First-principles data

At the PBEsol level, CuAsSe (P2_1/m) (on the lattice of AgAsSe) shows a computed E_gap of 0.0 eV.
At the LDA level, ordered Sc0.25Al0.75N (R3m) (-1.5% biaxial strain in the (11-20) plane) shows a computed E_gap of 2.9 eV.
At the evGW0@r2SCAN level, C15H26O3S (P1) (at 1 GPa) (remark: doubtful: the cell may not be fully relaxed) shows a computed E_gap of 7.3 eV.
In experiments on unstrained WO3 (P21/c), the band gap is 2.7 eV. At the DD-RSH-CAM level, WO3 (P-421m) (+1.5% biaxial strain in the (110) plane) shows a computed E_gap of 3.0 eV.